DFT results

A nanosheet of ordered W$_{0.5}$Mo$_{0.5}$Se$_2$ (uniaxial strain of +1.5% parallel to the shortest primitive vector) was studied in PBEsol, where its cell length a equals 3.318 Å, its lattice parameter b equals 5.648 Å, its average nearest-neighbour interatomic distance equals 2.515 Å, its geometric thickness (center to center of the outermost atoms) equals 3.320 Å, its shortest W–X distance (X in the first shell) equals 2.513 Å and its longest W–X distance (X = first-shell neighbor) equals 2.528 Å. beta-Ge$_3$N$_4$ ((0001) plane strained biaxially by -2.4%) was studied in WC, where its calculated direct gap E$_g$,dir equals 2.293 eV. LiCaHSnO4 (space group P21) was studied in revPBE, where its calculated direct gap E$_g$,dir equals 2.947 eV. cubic Ag$_2$Se (space group Pn-3m) was studied in r²SCAN+D3(BJ), where its calculated E$_g$ equals 1.9 eV. In experiments on Ag2Se (P212121), the band gap is 0.07 eV (approximate).